Calculated properties

Formula, Symmetry, System, Method, Substitution energy [eV]
Al3Cu2, P-3m1, "Mg-on-Al substitution (11-fold site), 1 in 18", DFT (PBEsol), -0.01